1. AuSc$_{2}$ (010) surface [Pnma]: r²SCAN vacuum work function 3.63 eV
2. AuZr (100) surface [P4/mmm]: r2SCAN+rVV10 vacuum work function 4.23 eV
3. Zn$_{2}$PtCa (041) surface [Cmcm]: r²SCAN vacuum work function 3.48 eV
4. Hf$_{4}$N$_{5}$ (001) surface [I4/m]: r²SCAN vacuum work function 2.75 eV
5. ZnRhTi (01$\bar{1}$2) surface [P$\bar{3}$m1]: r²SCAN vacuum work function 4.40 eV
6. ZrHf$_{4}$N$_{4}$ (310) surface [I4/m]: r²SCAN vacuum work function 2.80 eV
7. Sc3ZnN [Pm-3m], (110) surface: r²SCAN vacuum work function 2.64 eV
8. cubic perovskite SrCoO3 [Pm-3m], (210) surface: r²SCAN vacuum work function 5.03 eV
9. Cr7Se8 [C2/m], (42-3) surface: r²SCAN vacuum work function 4.50 eV
10. Al$_{2}$BaSi$_{2}$ (103) surface [I4/mmm]: r²SCAN vacuum work function 3.75 eV
11. UCo3Si2 [C2/m], (001) surface: GGA-PBEsol vacuum work function 3.84 eV
12. cerium tetraboride (211) surface [P4/mbm]: GGA-PBEsol vacuum work function 4.03 eV
13. CuNiPdO4 [Imma], (110) surface: r²SCAN vacuum work function 5.71 eV
14. MoNbO$_{4}$ (010) surface [Cmmm]: r²SCAN vacuum work function 4.48 eV
15. MnMo17N36 [Cm], (010) surface: r²SCAN vacuum work function 3.51 eV
16. CrV (110) surface [Pm$\bar{3}$m], NSP calculation: GGA-PBEsol vacuum work function 4.86 eV
17. Y$_{3}$BCl$_{3}$ (110) surface [I4$_{1}$32]: r²SCAN vacuum work function 2.58 eV
18. CaNbO3 [Pnma], (100) surface: r²SCAN vacuum work function 2.90 eV
19. Fe$_{4}$ScSi$_{2}$ (130) surface [Pnnm]: r²SCAN vacuum work function 4.32 eV
20. BaPd3Ag2 [P6/mmm], (20-21) surface: r²SCAN vacuum work function 3.64 eV
21. Ga$_{2}$PdHf (013) surface [Pnma]: r²SCAN vacuum work function 4.42 eV
22. Ir$_{3}$Fe$_{4}$ (010) surface [C2/m]: r²SCAN vacuum work function 4.94 eV
23. Y$_{5}$Sb$_{3}$ (10$\bar{1}$0) surface [P6$_{3}$/mcm]: r²SCAN vacuum work function 3.80 eV
24. Nb5Ge [Cmmm], (100) surface: LDA vacuum work function 4.68 eV